First-principles data

RbKGeSe3 [#2] by r2SCAN+rVV10 → number of electrons in occupied 4p states per Rb atom 6.0, band center ε_4p − E_VBM of occupied Rb states -10.17 eV, number of electrons in occupied 3p states per K atom 6.0, band center ε_3p − E_VBM of occupied K states -13.03 eV, number of electrons in occupied 4s states per Ge atom 1.3, band center ε_4s − E_VBM of occupied Ge states -9.10 eV
Sc2NbGa3 [Cmmm] by r2SCAN meta-GGA → scandium electric field gradient (Vzz) -0.86 ×10²¹ V/m², scandium electric field gradient (EFG) asymmetry parameter 0.54, magnitude of e²qQ/h at the Sc site 4.60 MHz, highest nuclear quadrupole resonance frequency of scandium 0.955 MHz, niobium electric field gradient (Vzz) 4.55 ×10²¹ V/m², niobium electric field gradient (EFG) asymmetry parameter 0.98
potassium strontium manganese oxide KSrMnO4 [#19] by r2SCAN+U → electron effective mass along a 1.8 mₑ, electron effective mass along c 7.4 mₑ, conduction-band effective mass along b 15 mₑ
Sc4GeAs2Se [P2/m] by r2SCAN meta-GGA → germanium electric field gradient (Vzz) 2.01 ×10²¹ V/m², germanium electric field gradient (EFG) asymmetry parameter 0.75, magnitude of e²qQ/h at the Ge site 9.52 MHz, highest nuclear quadrupole resonance frequency of germanium 1.51 MHz, selenium electric field gradient (Vzz) -1.94 ×10²¹ V/m², selenium electric field gradient (EFG) asymmetry parameter 0.04
Na2TlAsBr6 [R3] by r2SCAN+rVV10 → ΔE(VB1–VB2) 0.98 eV
silver zinc ruthenium fluoride AgZnRuF6 [#163] by r2SCAN meta-GGA → ruthenium electric field gradient (Vzz) 18.0 ×10²¹ V/m², ruthenium electric field gradient (EFG) asymmetry parameter 0.00, magnitude of e²qQ/h at the Ru site 200 MHz, highest nuclear quadrupole resonance frequency of ruthenium 60.0 MHz, fluorine electric field gradient (Vzz) -9.95 ×10²¹ V/m², fluorine electric field gradient (EFG) asymmetry parameter 0.95
barium tin telluride BaSnTe2 [#14] by r2SCAN+rVV10 shifted to the HSE06 gap → calculated onset–gap separation (E_onset − E_gap) 0.11 eV, threshold energy for direct absorption of 10 per micrometer 2.11 eV, maximum theoretical PV efficiency for a 0.5-micrometer-thick absorber (direct absorption only) 21.2 %
La5Co6 intermetallic [#65] by r2SCAN meta-GGA → PDOS(EF) of lanthanum 5d orbitals per eV per atom of La 0.35, PDOS(EF) of lanthanum 4f orbitals per eV per atom of La 0.033, PDOS(EF) of cobalt 3d orbitals per eV per atom of Co 0.28